Simulation summary

formula & symmetry & method & remark & mixing energy relative to Be and Cd in the P63/mmc structure [meV/atom] \\
\hline
Be5Cd & R32 & PBEsol & doubtful: the cell and its end members may not have kept one structure & 295.0 \\